a parallel bilayer of GaS midway between AbbA BccB and AbbA CaaC stacking, at +2% biaxial strain, sites lettered from the bottom, anions in capitals by optB86b-vdW (remark: not checked against measurements) → relative energy with respect to AbbA BccB stacking 15.36 meV per unit cell, perpendicular distance between facing atomic planes of neighbouring layers 3.208 angstrom
parallel bilayer of GaSe-type AlS in AbbA AbbA stacking, stacking notation starts at the bottom, capitals mark anions by rev-vdW-DF2 (remark: not checked against measurements) → relative energy with respect to AbbA BccB stacking 60.20 meV per unit cell, perpendicular distance between facing atomic planes of neighbouring layers 3.726 angstrom
bilayer of GaSe-type Ga2SSe (Se-Ga-Ga-S from the bottom) on GaSe with its upper layer shifted 7/12 of the cell's long diagonal from AbbA AbbA stacking, sites lettered from the bottom, anions in capitals, strained to a common lattice, AbbA BccB is at 1/3 by r2SCAN+rVV10 (remark: not checked against measurements) → relative energy with respect to AbbA BccB stacking 7.05 meV per unit cell, perpendicular distance between facing atomic planes of neighbouring layers 3.380 angstrom, out-of-plane potential difference (top minus bottom, in vacuum) -210.7 mV